Simulation summary

According to r²SCAN+U, CuMgFeO3 (space group P4/nmm, tetragonal) has a net spin moment of 0.00 μB/atom.